| Compound | Symmetry | Functional | a-axis lattice constant [angstrom] | b-axis lattice constant [angstrom] | c lattice constant [angstrom] | Density [g/cm^3] | avg. NN distance r<sub>NN</sub> [angstrom] | Mean bond length at the Cu site for 14-fold coordination [angstrom] |
|---|---|---|---|---|---|---|---|---|
| CuMo<sub>4</sub> | P-1 | r2SCAN meta-GGA | 3.181 | 5.104 | 5.112 | 9.908 | 2.636 | 2.871 |